{"compound": "monoclinic C16H16S8", "space_group": "P21/c, monoclinic", "method": "r2SCAN+rVV10", "energy of formation [eV/atom]": 0.20}
{"compound": "monoclinic Tl3ScSb2Se6", "space_group": "C2/m, monoclinic", "method": "r2SCAN+rVV10", "energy of formation [eV/atom]": -0.74}
{"compound": "monoclinic NpTi2O6", "space_group": "C2/m, monoclinic", "method": "r2SCAN+U", "energy of formation [eV/atom]": -3.44}
{"compound": "monoclinic Ni7Pd3", "space_group": "C2/m, monoclinic", "method": "r²SCAN", "energy of formation [eV/atom]": 0.04}
{"compound": "monoclinic Ba2MnTaO6", "space_group": "C2/c, monoclinic", "method": "r2SCAN+U", "energy of formation [eV/atom]": -3.07}
{"compound": "orthorhombic neptunium trihydride (NpH3)", "space_group": "Cmc21, orthorhombic", "method": "r²SCAN", "energy of formation [eV/atom]": -0.59}
{"compound": "Ca8InGa2", "space_group": "Immm", "method": "r²SCAN", "energy of formation [eV/atom]": -0.30}
{"compound": "tetragonal Pt9Sn2Bi", "space_group": "P4/mmm, tetragonal", "method": "r²SCAN", "energy of formation [eV/atom]": -0.24}
{"compound": "trigonal HfZr3C2Te2", "space_group": "P3m1, trigonal", "method": "r²SCAN", "energy of formation [eV/atom]": -1.02}
{"compound": "orthorhombic Fe3Ni4Rh", "space_group": "Pmma, orthorhombic", "method": "r²SCAN", "energy of formation [eV/atom]": -0.10}
{"compound": "tetragonal Pd2AuZn5", "space_group": "I4/mmm, tetragonal", "method": "r²SCAN", "energy of formation [eV/atom]": -0.36}
{"compound": "cubic Rb2NiBr6", "space_group": "Fm-3m, cubic", "method": "r2SCAN+U+rVV10", "energy of formation [eV/atom]": -1.05}
{"compound": "tetragonal BaIrAgGa2", "space_group": "P4/mmm, tetragonal", "method": "r²SCAN", "energy of formation [eV/atom]": -0.46}
{"compound": "monoclinic C7H4N2O2Se", "space_group": "P21, monoclinic", "method": "r2SCAN+rVV10", "energy of formation [eV/atom]": 0.08}
{"compound": "tetragonal TaRh", "space_group": "P4/mmm, tetragonal", "method": "r²SCAN", "energy of formation [eV/atom]": -0.50}
{"compound": "cubic Sr2IrTaO6", "space_group": "Fm-3m, cubic", "method": "r²SCAN", "energy of formation [eV/atom]": -2.67}
{"compound": "Y2Mo4Al3C3", "space_group": "C2/c", "method": "r²SCAN", "energy of formation [eV/atom]": -0.45}
{"compound": "MoRhPd2", "space_group": "R3m", "method": "r²SCAN", "energy of formation [eV/atom]": -0.06}
{"compound": "rhombohedral GdGaF6", "space_group": "R-3, rhombohedral", "method": "r²SCAN", "energy of formation [eV/atom]": -3.60}
{"compound": "monoclinic CsCeAuS3", "space_group": "P21/m, monoclinic", "method": "r2SCAN+rVV10", "energy of formation [eV/atom]": -1.43}
{"compound": "tetragonal Ti3Co2Pd", "space_group": "P4/mmm, tetragonal", "method": "r²SCAN", "energy of formation [eV/atom]": -0.42}
{"compound": "Ti2Ni2IrCuAl2", "space_group": "P-4m2", "method": "r²SCAN", "energy of formation [eV/atom]": -0.66}
{"compound": "monoclinic LiSbBr6", "space_group": "C2/m, monoclinic", "method": "r2SCAN+rVV10", "energy of formation [eV/atom]": -0.73}
{"compound": "K3Li2F6", "space_group": "Fmmm", "method": "r²SCAN", "energy of formation [eV/atom]": -2.74}